{"compound": "quaternary Heusler MnCoNiSn", "space_group": "F-43m", "system": "neutral Sn-on-Co antisite, 32-atom cell, from the pure elements", "method": "DFT-LDA", "remark": "doubtful: it includes the strain energy of another functional's geometry", "energy of formation [eV]": 1.5}
{"compound": "LaNiBN", "space_group": "P4/nmm", "system": "(100) surface, 3.7 Å film", "method": "SevenNet-l3i5 (machine-learned potential)", "specific surface energy [J m⁻²]": 1.2}
{"compound": "Pd", "space_group": "Fm-3m", "system": "(001) surface, 11.7 Å film", "method": "DFT-LDA", "remark": "doubtful: it includes the strain energy of another functional's geometry", "specific surface energy [J m⁻²]": 2.2, "experimental value": "Pd (fcc, Fm-3m): mean surface energy = 2.1 J/m²"}
{"compound": "MgCd2ZnO4 (magnesium cadmium zinc oxide)", "space_group": "Pm", "system": "neutral O self-interstitial (O(i)), relative to the pure elements, supercell of 32 atoms", "method": "DFT (PBEsol)", "energy of formation [eV]": 1.0}
{"compound": "MnFe6 intermetallic", "space_group": "C2/m", "system": "(100) surface, d_slab = 8.7 Å", "method": "BLYP", "remark": "doubtful: it includes the strain energy of another functional's geometry", "specific surface energy [J m⁻²]": 2.1}
{"compound": "WMoSSe3", "space_group": "P3m1", "system": "neutral Se vacancy (site 2 of 3), 24-atom cell", "method": "HSE03", "calculated largest energy gap near the Fermi level [eV]": 0.643, "calculated HOMO-LUMO gap [eV]": 0.643}
{"compound": "(001) GeSiN2O surface", "space_group": "P2_1", "system": "d_slab = 9.7 Å", "method": "HSE06@PBE", "CBM depth below vacuum [eV]": 3.5}
{"compound": "(11-20) PtCoOSe surface", "space_group": "R3m", "system": "d_slab = 9.4 Å", "method": "DFT (PBE)", "specific surface energy [J m⁻²]": 0.4}
{"compound": "(100) ordered Hf0.5Ti0.5O2 surface", "space_group": "P2_1", "system": "d_slab = 4.9 Å", "method": "DFT (PBEsol)", "calculated direct band gap [eV]": 2.790}
{"compound": "potassium hexafluoroplatinate(IV) (K2PtF6)", "space_group": "P-3m1", "system": "K-site Cs (Cs(K)), 1 out of 12", "method": "HSE03", "calculated largest energy gap near the Fermi level [eV]": 4.376, "calculated HOMO-LUMO gap [eV]": 4.376}
{"compound": "MoSSe", "space_group": "Imm2", "system": "two-dimensional crystal, 1 monolayer", "method": "PBE+D3(BJ)", "mean nearest-neighbour (NN) spacing [Å]": 2.442, "z_max − z_min of the atomic positions [Å]": 3.390, "a-axis lattice constant [Å]": 3.217, "unit-cell parameter b [Å]": 5.565}
{"compound": "BAl3P2As2", "space_group": "P3m1", "system": "neutral P vacancy (V(P)) (next to 4 Al), 32-atom supercell", "method": "HSE06 hybrid DFT", "calculated largest energy gap near the Fermi level [eV]": 0.324, "calculated HOMO-LUMO gap [eV]": 0.000}
{"compound": "GeSiO4", "space_group": "Pmn21", "system": "(100) surface, 4.2 Å film", "method": "HSE06@PBE", "calculated band gap [eV]": 2.1}
{"compound": "NbWTe4 (niobium tungsten telluride)", "space_group": "Pmn2_1", "method": "DFT (PBE)", "remark": "doubtful: it includes the strain energy of another functional's geometry", "E_form [eV/atom]": -0.2}
{"compound": "FeS", "system": "sheet", "method": "r2SCAN meta-GGA", "work function φ [eV]": 5.0}
{"compound": "hexacelsian (barium aluminosilicate)", "space_group": "P-3", "system": "Si-site Sn (Sn(Si)), 1 out of 6", "method": "PBE+D3(BJ)", "remark": "doubtful: it includes the strain energy of another functional's geometry", "substitutional energy [eV]": 5.4}
{"compound": "(010) In2Al2PAs3 surface", "space_group": "Cm", "system": "d_slab = 8.2 Å", "method": "DFT (PBEsol)", "specific surface energy [J m⁻²]": 0.7}
{"compound": "Mg2PCl", "space_group": "P-6m2", "method": "PBE0@PBE", "calculated direct band gap [eV]": 2.745}
{"compound": "ordered Si0.5Ge0.5", "space_group": "Iba2", "system": "Ge-site As (As(Ge)), 1 out of 16", "method": "r2SCAN meta-GGA", "D(E) averaged from about 0.4 eV below to about 0.4 eV above EF [states/eV per atom]": 0.171}
{"compound": "SnPbSSe", "system": "sheet", "method": "r2SCAN meta-GGA", "calculated band gap [eV]": 1.4}
{"compound": "Mo4S3Te2Se3", "space_group": "Pm", "method": "DFT-LDA", "harmonic mean of the directional hole effective masses [m_e]": 1.154}
{"compound": "LuCuS2", "space_group": "P3m1", "system": "(11-20) surface, 5.7 Å film", "method": "DFT (PBE)", "CBM depth below vacuum [eV]": 3.2}
{"compound": "W4Re3 intermetallic", "space_group": "I4mm", "method": "DFT-LDA", "D(E) averaged from about 0.4 eV below to about 0.4 eV above EF [states/eV per atom]": 0.771}
{"compound": "(110) Ti2ZrCN2 surface", "space_group": "I4mm", "system": "d_slab = 6.5 Å", "method": "r2SCAN meta-GGA", "specific surface energy [J m⁻²]": 1.5}